Simulation summary

According to PBEsol, a C40 NbSi2(0001) slab (P6422) (17.5-Å-thick slab) has an average DOS within approximately ±0.2 eV of the Fermi level of 0.602 states/eV per atom. According to PBEsol, a (100) slab of TaGa2Al (thickness of about 8 Å, with substitution of the outermost Al by Tl) has an average DOS within approximately ±0.2 eV of the Fermi level of 0.565 states/eV per atom.